Calculated properties

Q: What does r²SCAN+U give for CsLaCuF6 in Imma?
A: The 5p-projected electron count per Cs site in the occupied bands is 6.0, the Cs 5p-band center vs. VBM (occupied states) is -5.54 eV, the 5d-projected electron count per La site in the occupied bands is 0.9, the La 5d-band center vs. VBM (occupied states) is -3.44 eV, the 4f-projected electron count per La site in the occupied bands is 0.2 and the La 4f-band center vs. VBM (occupied states) is -2.61 eV.

Task: estimate the r²SCAN+U result for Fe2CaO4 in I4_1/amd.
Answer: average Bader charge of Ca 1.56 e, average Bader charge of Fe 1.91 e and average Bader charge of O -1.35 e

Task: estimate the r²SCAN result for kroehnkite Na2Cu(SO4)2·2H2O.
Answer: effective density of states at the valence band edge at 300 K 5.4e+20 cm^-3, energy separation to the next valence band of the same spin 0.00 eV and separation of the valence-band edges of the two spin channels 0.24 eV

Task: estimate the r²SCAN result for Cu3NiSr2Sb4 in P-4m2.
Answer: real part ε1 of the complex permittivity for 633 nm light 3.5 and ε″(633 nm) 6.0

Task: estimate the r²SCAN result for Y2NiAu in P21/m.
Answer: absorptive part of the interband relative permittivity at 0.5 eV 51, absorptive part of the interband relative permittivity at 0.75 eV 56, absorptive part of the interband relative permittivity at 1 eV 33, absorptive part of the interband relative permittivity at 1.25 eV 26, absorptive part of the interband relative permittivity at 1.5 eV 19 and absorptive part of the interband relative permittivity at 2 eV 17

Q: What does r²SCAN give for Ag2IrMg4 in R-3m?
A: The g(EF) is 0.42 per eV per atom.

Task: estimate the r²SCAN result for Zr2AuZn2 in P4/mbm.
Answer: absorption cross section per unit volume of a small sphere in water from 400 to 700 nm 16 μm²/μm³ and absorption cross section per unit volume of a small sphere in water from 700 to 1350 nm 5.7 μm²/μm³

Q: What does r²SCAN+U give for MnCr2V3P6O24 in P1?
A: The 3p-projected electron count per P site in the occupied bands is 1.0, the P 3p-band center vs. VBM (occupied states) is -6.84 eV, the 2p-projected electron count per O site in the occupied bands is 5.0 and the O 2p-band center vs. VBM (occupied states) is -4.67 eV.

Task: estimate the r²SCAN result for CaTlNa2F8 in Pmmm.
Answer: nearest-neighbour Tl–F distance 2.22 Å, nearest-neighbour Ca–F distance 2.33 Å and nearest-neighbour Na–F distance 2.33 Å

Task: estimate the r²SCAN+rVV10 result for AuCs4ICl2 in I4/mmm.
Answer: atomic volume 46.8 Å³/atom

Task: estimate the r²SCAN+U result for MnBi2CaO6 in R3.
Answer: max. atomic-sphere spin moment ms 2.63 μ_B

Task: estimate the r²SCAN result for NiLaGe3 in I4mm.
Answer: La 5d partial density of states at the Fermi level per eV per La atom 0.17, La 4f partial density of states at the Fermi level per eV per La atom 0.083, Ni 3d partial density of states at the Fermi level per eV per Ni atom 0.20, Ge 4s partial density of states at the Fermi level per eV per Ge atom 0.035 and Ge 4p partial density of states at the Fermi level per eV per Ge atom 0.17